formula	system	theory	effective coordination number of zirconium	mean interatomic distance from Zr to its bonded neighbors [angstrom]	effective coordination number of oxygen	mean interatomic distance from O to its bonded neighbors [angstrom]
P21/c ZrO₂	coherent with the (001) plane of the polar phase at -3% biaxial strain, in its own most stable orientation	r2SCAN+rVV10	6.6	2.115	3.4	2.114